Computed values

β-In0.5Ga1.5O3/β-In0.25Ga1.75O3 heterojunction, (010) orientation, at the in-plane lattice constant of β-In0.25Ga1.75O3; a dielectric-dependent hybrid + spin-orbit coupling (remark: this method failed a lab check: barrier for holes); VBO (β-In0.5Ga1.5O3 − β-In0.25Ga1.75O3): 0.0683 eV
As2Te3(100) [C2/m]/SrTiO3(100) [Pm-3m] stack; r²SCAN+rVV10 with HSE06 band edges; VBO (As2Te3 − SrTiO3): 1.85 eV; CBO (As2Te3 − SrTiO3): -0.820 eV
NbAs2(20-1) [C2/m] on top of CdTe(100) [F-43m], lattice match 2; r²SCAN+rVV10 (remark: this method failed a lab check: work of separation); ideal work of separation: 0.440 J m-2
RbHoS2(10-11) [R-3m] on top of Si(100) [Fd-3m]; r²SCAN+rVV10; ideal work of separation: 0.954 J m-2; shortest interatomic distance across the interface: 2.21 Å; interface dipole potential step ΔV: -2.38 eV
MgTiO3(0001) [R-3]/MgS(100) [Fm-3m] stack; r²SCAN+rVV10 with HSE06 band edges; VBO (MgTiO3 − MgS): -1.86 eV; CBO (MgTiO3 − MgS): -0.426 eV
Al2InN3 in Cmc2_1; hybrid DFT (HSE06); n-type Fermi surface complexity factor Nv*K* from HSE06: 1; minimum eigenvalue of the electron effective mass tensor at the HSE06 level: 0.29 m0; effective mass m* of electrons along the axis of largest mass from the HSE06 hybrid functional: 0.30 m0; min[E_CB2(k) − E_CB1(k)] for k near the CBM (HSE06): 2.37 eV; assured HSE06 conduction-band complexity factor: 1; assured electron density-of-states effective mass (HSE06): 0.28 m0
Ag(110) [Fm-3m] on top of PdTe(10-10) [P6_3/mmc]; r²SCAN+rVV10; ideal work of separation: 1.60 J m-2; shortest interatomic distance across the interface: 2.85 Å; work function difference (Ag minus PdTe): -0.718 eV
Ta(110) [Im-3m] on top of Ga2O3(100) [C2/m]; r²SCAN+rVV10; shortest interatomic distance across the interface: 2.06 Å; interface dipole potential step ΔV: 0.870 eV